Computed values

* Fe4 Mn1 V5 (space group P4/mmm): DFT (r2SCAN) (remark: doubtful) cell parameter a 2.952 Å, c lattice constant 14.80 Å, mass density 6.865 g/cm³, average nearest-neighbor distance 2.551 Å